Simulation summary

hcp Fe, substitutional Ga, 1 out of 36 | r²SCAN | substitution energy: -17.71 eV
Hg3MgTe5Zn (space group Cm), I dopant on a Te site (site 3 of 5), 1 out of 15 | GGA-PBEsol (remark: doubtful: it relaxed to a cell whose proportions differ from the given one's by over 8%) | substitution energy: 0.35 eV